Li3In (#225), (110) face, 7.0 Å thick film
functional: RPBE
work function: 3.34 eV

RhCuAl4 (#97), (100) face, 9.1 Å thick film
functional: DFT-r2SCAN
work function: 4.38 eV

carbon, substitutional boron in a sheet, 1 in every 32 substituted
functional: DFT (LDA)
work function: 5.37 eV

fcc titanium, (110) face, 14.3 Å thick film
functional: DFT-PBEsol
work function: 3.39 eV
measured: Ti (P63/mmc): work function 4.16 eV (thermionic)